{"compound": "tetragonal LiAg3I4", "space_group": "I-42m", "system": "+1% biaxial strain in the (001) plane", "method": "r2SCAN", "volume [Å³/atom]": 35.0}